DFT results

Crystal; Space group; System; Method; Distance from Sc to its nearest atom (in the bulk) [Å]; Löwdin charge of Sc (in the bulk) [e]
Au (gold); Fm-3m; substitutional Sc (Au site) at the 1/2⟨110⟩ dislocation of 60° character, 1/2⟨110⟩(111) slip system, dislocation line along ⟨110⟩, one defect every 8.7 Å along the dislocation; DFT-PBEsol; 2.86; 0.17